DFT results

Within DFT-r2SCAN, spinel ZnFe2O4 in Fd-3m, no. 227 (non-spin-polarized) (remark: doubtful: it includes the strain energy of another functional's geometry) is found to have an energy relative to the ferromagnetic start of 955.3 meV per Fe atom. Fe2C in Pnnm (no spin) was studied in MS2 (remark: doubtful: it includes the strain energy of another functional's geometry), where its energy relative to the ferromagnetic start equals 352.2 meV per Fe atom. Within DFT-PBE, cubic BaFeO3 in Pm-3m, no. 221 (non-spin-polarized) is found to have an energy relative to the ferromagnetic start of 1097 meV per Fe atom. tetragonal Fe2PtPd in P4/mmm, no. 123 (AFM, alternating (110) planes) was studied in PW91 (remark: doubtful: it includes the strain energy of another functional's geometry), where its energy relative to the ferromagnetic start equals 61.18 meV per Fe atom. h-YFeO3 in P6_3/mmc, no. 194 (non-spin-polarized) was studied in DFT (LDA) (remark: doubtful: it includes the strain energy of another functional's geometry), where its energy relative to the ferromagnetic start equals 656.5 meV per Fe atom. Within TPSS, hexagonal FeGe in P6/mmm, no. 191 (non-spin-polarized) is found to have an energy relative to the ferromagnetic start of 267.3 meV per Fe atom. Within DFT-PBEsol, tetragonal ordered LiFeP0.5As0.5 in P4mm, no. 99 (AFM, alternating (110) planes) (remark: doubtful: it includes the strain energy of another functional's geometry) is found to have an energy relative to the ferromagnetic start of -22.67 meV per Fe atom. Within DFT-PBE, monoclinic NaFeSn2O6 in C2/c, no. 15 (AFM, alternating (001) planes) (remark: doubtful: it includes the strain energy of another functional's geometry) is found to have an energy relative to the ferromagnetic start of -61.18 meV per Fe atom. rhombohedral Fe3AsO7 in R3m, no. 160 (non-spin-polarized) was studied in DFT-PBE (remark: doubtful), where its energy relative to the ferromagnetic start equals 549.9 meV per Fe atom. rhombohedral Fe2Pt3 in R-3m, no. 166 (non-spin-polarized) was studied in r2SCAN+rVV10 (remark: doubtful: it includes the strain energy of another functional's geometry), where its energy relative to the ferromagnetic start equals 964.4 meV per Fe atom. Within DFT-PBE, rhombohedral FePt in R-3m, no. 166 (AFM, alternating (0001) planes) (remark: doubtful: it includes the strain energy of another functional's geometry) is found to have an energy relative to the ferromagnetic start of 22.63 meV per Fe atom. Within rev-vdW-DF2, rhombohedral NaFeO2 in R-3m, no. 166 (AFM, alternating (11-20) planes) (remark: doubtful: it includes the strain energy of another functional's geometry) is found to have an energy relative to the ferromagnetic start of 30.35 meV per Fe atom.